{"formula": "zinc-blende GaP", "sg": "F-43m", "case": "N on P's site next to a vacancy of P, charge 0, spin 1/2, about C1 symmetry, nucleus: P with 4 Ga at 2.35 to 2.45 Å, 2.45 Å from the atom with the most spin", "xc": "HSE06", "remark": "this charge is never the stable one; the isotropic part lacks core polarization", "isotropic ³¹P hyperfine coupling a [MHz]": 154, "axial ³¹P hyperfine coupling b (A∥ = a + 2b) [MHz]": 18.0}